First-principles data

r2SCAN run on Co₂Si [Pnma, no. 62], Mn substitutional on Co (site 1 of 2), 1-in-16 replacement finished: density of states within about 0.4 eV of the Fermi energy = 0.532 states/eV per atom, spin polarization near the Fermi level = -22.48 %, cell spin magnetic moment = 15.12 μ_B, maximum local spin moment = 3.194 μ_B
r2SCAN run on RbK₂Tl₃I₆ [C2/m, no. 12] finished: ΔHf = -1.3 eV/atom
HSE06 run on Ca₃MoO₆ [R-3, no. 148] finished: calculated largest gap near EF = 4.114 eV, calculated HOMO-LUMO gap = 4.114 eV
PBEsol run on Au₃Ag₃Ga [P6₃/m, no. 176], Cd substitutional on Ga, 1-in-4 replacement finished: density of states within about 0.4 eV of the Fermi energy = 0.277 states/eV per atom
r2SCAN run on Au₇Bi [Fm-3m, no. 225], neutral Au-on-Bi antisite, 32-atom cell, Au-rich growth conditions finished: E_form = -0.1 eV
EAM (force field) run on ZrPdAg [P6₃/mmc, no. 194] (remark: without LO-TO splitting) finished: ω_max(Γ) = 201 cm-1
LDA run on RbLi₂F₃ [Immm, no. 71], (100) surface plane, thickness t = 9.6 Å (remark: doubtful: it includes the strain energy of another functional's geometry) finished: surface energy = 0.6 J/m2
PBEsol run on ScPd2In2 [P-3m1], (0001) surface, 10.9 Å film finished: density of states within about 0.2 eV of the Fermi energy = 0.337 states/eV per atom